r2SCAN on HSE06 geometries run on Si, Al_Si-Co_i complex, charge 0, spin 1, about C3v symmetry, nucleus: Si with 3 Si at 2.35 Å, 1 Al at 2.47 Å and 1 Co at 2.70 Å, 2.7 Å from the atom with the most spin, mean of 3 alike finished: net spin within the atom's Voronoi cell = 0.015 electrons